{"formula": "tetragonal ordered HfGe0.5Si0.5O4", "sg": "I-4", "case": "neutral Ge_Hf (site 2 of 2), 24-atom cell, from the pure elements", "xc": "PET-OMat-S (machine-learned potential)", "defect formation energy [eV]": 7.8}
{"formula": "cubic LiMg2Pt", "sg": "Fm-3m", "case": "neutral V_Pt, 32-atom cell, from the pure elements", "xc": "DFT-PBEsol", "defect formation energy [eV]": 2.7}
{"formula": "BaSrZrGeO6", "sg": "F-43m", "case": "neutral Sr-on-Ba antisite, 40-atom cell, from the pure elements", "xc": "TPSS", "remark": "doubtful: it includes the strain energy of another functional's geometry", "defect formation energy [eV]": -0.2}
{"formula": "tetragonal TiGeSb", "sg": "P4/nmm", "case": "neutral Ge_i, 24-atom cell, from the pure elements", "xc": "DFT-PBEsol", "defect formation energy [eV]": 3.4}
{"formula": "trigonal ordered W0.5Mo0.5Se0.5Te1.5", "sg": "P3m1", "case": "neutral Mo_Te (site 1 of 3), 24-atom cell, from the pure elements", "xc": "DFT (LDA)", "remark": "doubtful: it includes the strain energy of another functional's geometry", "defect formation energy [eV]": 4.1}
{"formula": "FeB-type titanium monosilicide", "sg": "Pnma", "case": "neutral Ti_i, 32-atom cell, Ti-rich", "xc": "PET-OMat-S (machine-learned potential)", "defect formation energy [eV]": 5.0}
{"formula": "monoclinic ordered In0.25Ga0.25Al0.5N", "sg": "Pm", "case": "neutral In_Ga, 32-atom cell, from the pure elements", "xc": "DFT (r2SCAN)", "defect formation energy [eV]": 1.7}
{"formula": "orthorhombic ScInGaN3", "sg": "Imm2", "case": "neutral N_i, under -2.4% of biaxial strain in the (001) plane ({001} on the underlying tetragonal axes), 30-atom cell, from the pure elements", "xc": "DFT (LDA)", "remark": "doubtful: it includes the strain energy of another functional's geometry", "defect formation energy [eV]": 1.4}